| Crystal | Symmetry | Theory | Mean density of states in a window of roughly ±0.2 eV centred on E_F [states/eV per atom] | avg. Fermi velocity v_F [10⁵ m/s] |
|---|---|---|---|---|
| Cu2Ta | I4/mmm | HSEsol | 0.681 | 5.998 |